First-principles data

B2GP-PLYP-D3(BJ)//ωB97X-D3(BJ) run on gas-phase dissociative ionization e⁻ + SiMe2(OSiMe3)2 → (CH3)3SiOSi(CH3)OSi(CH3)3 + CH3⁺ + 2 e⁻, parent molecule: octamethyltrisiloxane (remark: not checked against measurements) finished: thermochemical threshold energy at 0 K = 13.75 eV
B2GP-PLYP-D3(BJ)//ωB97X-D3(BJ) run on gas-phase dissociative electron attachment e⁻ + Ga(tBu)2 → Ga(tBu) + tBu⁻ (remark: not checked against measurements) finished: thermochemical threshold energy at 0 K = 1.16 eV
PBE0-D3(BJ)//ωB97X-D3(BJ) run on the gas-phase dissociative electron attachment e⁻ + CF3CO → CF3C⁻ + O, parent molecule: trifluoroacetyl radical (remark: not checked against measurements) finished: thermochemical threshold energy at 0 K = 5.49 eV
ωB97M-V//ωB97X-D3(BJ) run on gas-phase dissociative electron attachment e⁻ + SiHEt → SiEt + H⁻ (remark: not checked against measurements) finished: thermochemical threshold energy at 0 K = 2.50 eV
PBE0-D3(BJ)//ωB97X-D3(BJ) run on EI fragmentation Co(CO)₂(NO)(NH₃) + e⁻ → [NH₃]⁺ + Co(CO)₂(NO) + 2e⁻ (gas phase) (remark: not checked against measurements) finished: thermochemical threshold energy at 0 K = 10.99 eV
B2GP-PLYP-D3(BJ)//ωB97X-D3(BJ) run on gas-phase EI fragmentation InH₂(NH₂) + e⁻ → [InH(NH₂)]⁺ + H + 2e⁻ (remark: not checked against measurements; a structure keeps a stray imaginary mode) finished: thermochemical threshold energy at 0 K = 9.58 eV
CCSD(T)//ωB97X-D3(BJ) run on gas-phase dissociative electron attachment e⁻ + c-C4H8 → C4H7⁻ (SMILES [CH]1CCC1) + H, parent molecule: cyclobutane (remark: not checked against measurements) finished: thermochemical threshold energy at 0 K = 4.28 eV
B2GP-PLYP-D3(BJ)//ωB97X-D3(BJ) run on gas-phase electron-impact dissociative ionization e + SnCl₂(CO) → SnCl₂⁺ + CO + 2e (remark: not checked against measurements) finished: thermochemical threshold energy at 0 K = 10.17 eV
r2SCAN-D4//ωB97X-D3(BJ) run on gas-phase electron-impact dissociative ionization e + Si₃Cl₈ → Si(SiCl₃)Cl₂⁺ + SiCl₃ + 2e, parent molecule: octachlorotrisilane (remark: not checked against measurements) finished: thermochemical threshold energy at 0 K = 10.56 eV
PBE0-D3(BJ)//ωB97X-D3(BJ) run on gas-phase dissociative ionization e⁻ + BBr3(thf) → BBr2(thf) + Br⁺ + 2 e⁻, thf: tetrahydrofuran (remark: not checked against measurements) finished: thermochemical threshold energy at 0 K = 15.81 eV
r2SCAN-D4//ωB97X-D3(BJ) run on gas-phase dissociative ionization e⁻ + MoCp2(OMe) → MoCp2⁺ + OCH3 + 2 e⁻ (remark: not checked against measurements) finished: thermochemical threshold energy at 0 K = 8.50 eV
ωB97M-V//ωB97X-D3(BJ) run on dissociative ionization of gaseous N₂H₄ into N₂H₃ + H⁺ + 2 e⁻ by electron impact, parent molecule: hydrazine finished: thermochemical threshold energy at 0 K = 16.88 eV
PBE0-D3(BJ)//ωB97X-D3(BJ) run on the gas-phase dissociative ionization e⁻ + SiH(NMe2)2 → SiH(NMe2)⁺ + NMe2 + 2 e⁻ (remark: not checked against measurements) finished: thermochemical threshold energy at 0 K = 10.17 eV
PBE0-D3(BJ)//ωB97X-D3(BJ) run on dissociative attachment of a free electron to an isolated InF molecule producing In and F⁻ (remark: not checked against measurements) finished: thermochemical threshold energy at 0 K = 2.00 eV
B2GP-PLYP-D3(BJ)//ωB97X-D3(BJ) run on gas-phase ion-pair dissociation e⁻ + ReO(OH) → Re(OH)⁺ + O⁻ + e⁻ (remark: not checked against measurements) finished: thermochemical threshold energy at 0 K = 13.30 eV
ωB97M-V//ωB97X-D3(BJ) run on the gas-phase dissociative ionization e⁻ + NbO(NH2)3 → Nb(NH2)3 + O⁺ + 2 e⁻ (remark: not checked against measurements; a structure keeps a stray imaginary mode) finished: thermochemical threshold energy at 0 K = 21.61 eV